Simulation summary

Compound  Symmetry  Functional  Remark  Result
SrZrPd2  P4/mmm  HSE06  doubtful: it includes the strain energy of another functional's geometry  heat of formation -0.70 eV atom⁻¹
MnCo2Zn4  R-3m  r2SCAN+rVV10  -  cell volume per atom 12.7 A^3/atom